DFT results

Formula, Symmetry, System, Functional, Remark, Result
ordered PbZr0.5Ti0.5O3, Pm, "fluorine replacing oxygen (next to 2 Zr), 1 in 18", PBE, -, computed width of the largest electronic gap close to EF 2.639 eV; computed energy separation between the highest filled and lowest empty states 0.000 eV
Ni2FeCo3P4, Pm, -, PBEsol, -, average DOS within approximately ±0.4 eV of the Fermi level 0.408 states/eV per atom; spin polarisation of the electronic states near the Fermi level -23.88 %; max. atomic spin moment ms 0.764 μ_B
NiPdSi2(010) surface, Pmn21, 16.1 Å film, r2SCAN, -, average DOS within approximately ±0.2 eV of the Fermi level 0.378 states/eV per atom
CuMgO2, P21/m, "indium replacing copper (site 2 of 2), 1 in 8", rev-vdW-DF2, doubtful: it includes the strain energy of another functional's geometry, substitutional energy -1.70 eV